DFT results

Task: estimate the r²SCAN+rVV10 result for the etch step (*O)SiF3 + HF(g) + NH3(g) → *OH + NH3(g) + SiF4(g) (HF breaking the last Si-O back bond, with NH3 as the proton's relay; once the site has reacted with 2 HF) on a-SiO2 with F at an areal density of 4.1 × 10¹⁴ cm⁻² (scission of the 1.60 Å bond at the Si with starting bonds Si-F 1.56, 1.57, 1.57 Å and Si-O 1.60 Å, in-plane cell area 1.45 nm²) (remark: one patch of a glass that a learned potential made; one site of one small amorphous model; the saddle covers only a later part of the step; the surface is metastable, as it has a lower form).
Answer: Si-F distance at the transition state (a bond that the reaction forms) 1.58 Å, N-H distance at the transition state (a bond that the reaction forms) 1.01 Å, O-H distance at the transition state (a bond that the reaction forms) 1.12 Å, fluorine–hydrogen separation in the transition state for the bond that breaks 2.46 Å, nitrogen–hydrogen separation in the transition state for the bond that breaks 1.43 Å and silicon–oxygen separation in the transition state for the bond that breaks 2.34 Å

Q: What does r²SCAN+rVV10 give for the etch step (*N)2(*NH)SiH + HF(g) → (*N)2SiHF···*NH2 (HF adding across the Si-N back bond (to *NH)) on β-Si3N4(0001) with 6.0 NH and 6.0 Si-H per nm² (periodic slab with a lateral area of 1.50 nm²)?
A: The Si-F distance at the transition state (a bond that the reaction forms) is 2.22 Å, the N-H distance at the transition state (a bond that the reaction forms) is 1.07 Å, the fluorine–hydrogen separation in the transition state for the bond that breaks is 1.47 Å and the lower-bound value of the transition structure's imaginary frequency is 281 cm⁻¹.